At the DFT code (PBE, five facets) level, AgZn (B2) under conditions of zinc richness 0.7 shows a {100} area fraction of 6.22 %, a fractional area of the dominant facet family of 68.0 %, a spread of work function values of 134 meV and an averaged surface stress of 1.57 N/m. At the DFT code (PBE, five facets) level, ScIr (B2) under conditions of iridium richness 0 shows a {100} area fraction of 43.0 %, a mean work function ⟨φ⟩ of 3.28 eV and an averaged surface stress of 1.57 N/m. At the VASP (PBEsol) level, Al3Sc (L12) at Sc richness 0.3 shows a {100} area fraction of 30.0 %, a fractional area of the dominant facet family of 38.6 %, a mean work function ⟨φ⟩ of 4.24 eV and an averaged surface stress of 1.66 N/m. At the VASP (PBEsol) level, ScRh (B2) under conditions of rhodium richness 0.9 shows a {100} area fraction of 1.37 %, a fractional area of the dominant facet family of 83.0 % and a mean work function ⟨φ⟩ of 3.91 eV. According to VASP (PBEsol), AuAl2 (C1) under conditions of aluminum richness 0.9 has a {100} area fraction of 2.76 %, a spread of work function values of 198 meV and an averaged surface stress of 0.222 N/m. According to our DFT code (PBE, five facets), L1_2 Al3Zr at Zr richness 0.8 has a {100} area fraction of 6.93 %, a fractional area of the dominant facet family of 93.1 %, a mean work function ⟨φ⟩ of 4.36 eV and an averaged surface stress of 2.56 N/m. At the PBE surface energies in the Wulff construction level, AuGa2 (C1) under conditions of gallium richness 0.5 shows a {100} area fraction of 0.0 % and a fractional area of the dominant facet family of 55.3 %. According to our DFT code (PBE, five facets), ZrN (B1) under conditions of nitrogen richness 0.2 has a {100} area fraction of 100 %, a mean work function ⟨φ⟩ of 2.32 eV and a spread of work function values of 0 meV. At the DFT code (PBE, five facets) level, YIn (B2) under conditions of indium richness 0.2 shows a {100} area fraction of 5.78 %, a mean work function ⟨φ⟩ of 3.64 eV and an averaged surface stress of 0.950 N/m. According to our DFT code (PBE, five facets), L1_2 Al3Y at Y richness 0.2 has a {100} area fraction of 24.3 %, a fractional area of the dominant facet family of 32.0 %, a mean work function ⟨φ⟩ of 3.84 eV and an averaged surface stress of 0.859 N/m. According to PBE surface energies in the Wulff construction, RhIn (B2) under conditions of indium richness 0.7 has a {100} area fraction of 0.000 % and a fractional area of the dominant facet family of 33.7 %. According to PBE surface energies in the Wulff construction, RuAl (B2) at Al richness 0.8 has a {100} area fraction of 91.7 %.